Calculated properties

PBEsol run on monoclinic ordered Zn₀.₆₂₅Cd₀.₃₇₅S (Cm, #8) finished: average bond length from Zn to its 4 closest atoms = 2.338 Å, average bond length from Cd to its 4 closest atoms = 2.503 Å
HSE06 run on Sn3PO4F3 (P1), N substituting for O (1-fold site), 1 in 12 finished: a-axis lattice constant = 12.16 Å, c = 4.711 Å, average nearest-neighbor distance at the doped site = 1.646 Å, atomic volume change ΔΩ/Ω_0 = -0.271 %
vdW-DF2 run on rhombohedral Zn₄BeTe₅ (R3m, #160), Li at the Zn position (Li_Zn) (site 3 of 4), 1 out of 16 (remark: doubtful: it includes the strain energy of another functional's geometry) finished: substitution energy E_sub = -0.36 eV
PBEsol run on hexagonal CuTbGe (P6₃mc, #186), (112̄0) facet, 4.2 Å thick layer finished: nearest-neighbor distance averaged over all atoms = 2.519 Å, separation of the film's two opposite outermost atomic planes = 2.165 Å, min. internuclear distance = 2.431 Å
HSE12 run on Sn2HgBi2 (P-1), (001) surface, 17.2 Å film (remark: doubtful: it includes the strain energy of another functional's geometry) finished: surface formation energy = 0.38 J/m²
AM05 run on CoPt2Cu (R3m) finished: D(E) averaged from about 0.2 eV below to about 0.2 eV above E_F = 0.862 states/eV per atom, mean magnitude of the group velocity on the Fermi surface = 4.026 10⁵ m/s, degree of spin polarisation around E_F = -51.64 %, highest spin moment of any atom = 1.839 μB
PBEsol run on rhombohedral InScO (R3̄m, #166), (101̄1) facet, 5.9 Å thick layer finished: surface formation energy = 0.82 J/m²
r2SCAN run on alpha-cristobalite SiO₂ (P4₁2₁2, #92), (001) facet, 8.8 Å thick layer finished: ionisation energy = 8.33 eV [measured: SiO2 (amorphous): ionisation energy = 9.4 eV]